First-principles data

an adlayer of C6H6 on Al-terminated Al3Ti(110), 1.87 nm² cell by r2SCAN+rVV10//rev-vdW-DF2 (remark: not checked against measurements; a forced packing, past saturation) -> integral adsorption energy per adsorbate at 3.2 nm⁻² (negative if bound) 0.28 eV
beta-Ga2O3 [C2/m], As on O's site, charge +2, spin 1/2, on the O site with 3 Ga at a mean 1.91 Å, about C1 symmetry, nucleus: Ga with 4 O at 1.82 to 1.89 Å, 3.06 Å from the atom with the most spin by r2SCAN on HSE06 geometries (remark: this charge is never the stable one; the isotropic part lacks core polarization; in a test radical the isotropic part was over 25% off the all-electron value) -> ⁶⁹Ga isotropic hyperfine coupling -24.8 MHz, anisotropic part (A∥ − a_iso)/2 of the ⁶⁹Ga hyperfine interaction 0.72 MHz
low-density amorphous InGaZnO4 (5.53 g/cm³), O atom (bonded to 2 In, 1 Ga and 1 Zn at 1.89 to 2.16 Å), quenched, defect-free, sample ID 4 by LAK on r2SCAN geometries (remark: such values missed their lab check; a learned potential made the glass) -> ¹⁷O quadrupole coupling C_Q (eQV_zz/h) 0.72 MHz
electron ionization of gaseous Ir(SiH3)(CO)3 with neutral loss of Ir(SiH3)(CO)2 to leave CO⁺ and 2 free electrons by PBE0-D3(BJ)//ωB97X-D3(BJ) (remark: not checked against measurements) -> minimum energy thermochemically required for the reaction at 0 K 15.88 eV
(010)-oriented 180° domain boundary in polar orthorhombic HfO2, space group Pca2_1, with the tetragonal pattern reversed and the polar layers shifted by half a cell, at -2% biaxial strain across the polar axis by DFT-r2SCAN (remark: not checked against measurements) -> DW energy 375.5 mJ/m², barrier for rigid one-step wall motion, O staying in its cation tetrahedron 396.0 mJ/m², polarisation change across the wall, with oxygen remaining in its cation tetrahedron 117.5 μC cm⁻²
an isolated pair of neutral He and Cl atoms, lowest electronic state found, relative to the separate atoms by scalar-relativistic PBE0 (remark: not checked against measurements) -> pair potential V(r) at r = 0.6 Å 67.62 eV, pair potential V(r) at r = 0.7 Å 39.94 eV, pair potential V(r) at r = 0.8 Å 25.10 eV, pair potential V(r) at r = 0.9 Å 16.96 eV, pair potential V(r) at r = 1 Å 11.84 eV, pair potential V(r) at r = 1.1 Å 8.346 eV
Al3Sc [Pm-3m], free-standing 0.47 nm diameter [110] nanowire, 6 atoms per repeat, as Al4Sc2, 300 K, current along the wire by RPBE on rescaled r2SCAN geometries (remark: not checked against measurements) -> ballistic conductance at E − EF = -0.2 eV 1.96 G₀, ballistic conductance at E − EF = -0.1 eV 2.00 G₀, ballistic conductance at E − EF = +0.1 eV 2.91 G₀, ballistic conductance at E − EF = +0.2 eV 2.32 G₀
TiNF_ad → TiN_ad + F_ad on the (100) facet of TiN terminated by both N and Ti by r2SCAN+rVV10//rev-vdW-DF2 (remark: the same calculation in rev-vdW-DF2 missed its lab check) -> activation energy from the adsorbed reactant 1.86 eV